Sr6Au2O (P21/c), 197Au Mössbauer spectrum by r²SCAN → quadrupole splitting (Au) 1.04 mm/s, field gradient Vzz (Au) 9.83 ×10²¹ V/m², field gradient's asymmetry (Au) 0.06
Au6Cs3KS5 (P31m), 197Au Mössbauer resonance by r2SCAN+rVV10 → quadrupole splitting (Au) -5.87 mm/s, field gradient Vzz (Au) -55.3 ×10²¹ V/m², field gradient's asymmetry (Au) 0.11